DFT results

With hybrid DFT (HSE06), we obtain for N on S's site in SrSn3S4 [Pm] (site 1b at 0.82 0.5 0.46) a transition level above valence band (0/-1) of 0.00 eV and a transition level below conduction band (0/-1) of 1.08 eV.
With r²SCAN+rVV10 with HSE06 band edges, we obtain for an Al-on-Mg antisite defect in AgMg2AlSe4 [I-42m] (in the growth that favours it most) a formation energy with Fermi level in mid gap of 0.36 eV.